ordered Cd₀.₅Zn₀.₅Sb₂ (P4₁)
functional: r2SCAN+rVV10
magnetization M: 0.00 μB per atom

HgIn₂Te₄ (P-42m), temperature: 600, bands: hse06, carriers: holes, doping: 19
functional: perturbation theory (r2SCAN)
high-frequency dielectric constant used as input to AMSET: 9.6

NiMnPt₂O₆ (Cmmm)
functional: r2SCAN+U
magnetization M: 0.00 μB per atom

CuFe4AlS8 (R3m), (01-12) surface
functional: DFT (r2SCAN)
E_surf: 0.40 J m⁻²

ordered Zr₀.₇₅Ti₀.₂₅NbO₃N (P1)
functional: hybrid DFT (HSE06)
magnetization M: 0.00 μB per atom

K₆MgCl₈ (Fm-3m)
functional: a fit to the RPA's screening (on r2SCAN's bands)
screening wave vector: 1.25 Å⁻¹

Cr₃BO₆ (Pnma)
functional: r2SCAN+U
remark: the magnetic order is undecided
largest atomic magnetic moment: 2.34 Bohr magnetons
μ_0M_s: 0.00 T
ferromagnetic stabilization energy relative to the lowest competing magnetic order: -21 meV per magnetic atom

ordered Sn₀.₅Ge₀.₅B₃ (Imma)
functional: r2SCAN with the gap of HSE06, with independent particles
n_max at 1550 nm: 3.67

Pb₂FeTaO₆ (I4mm)
functional: r2SCAN+U
magnetization M: 0.00 μB per atom

Ru₂Al₄Si(211) (Pnma)
functional: DFT (r2SCAN)
WF: 4.35 eV

CaScZnGaAs₂O₂ (R3m)
functional: DFT (r2SCAN)
formation enthalpy: -1.77 eV atom⁻¹

ScMg₈N₂(01-13) (P-3m1)
functional: DFT (r2SCAN)
WF: 3.56 eV